| Crystal | Case | Functional | Strain energy per atom [meV atom⁻¹] | τ [GPa] |
|---|---|---|---|---|
| 4H-stannic sulfide | sheared by +3.38% between the [1-100] and [0001] axes | rev-vdW-DF2 | 0.824 | 0.338 |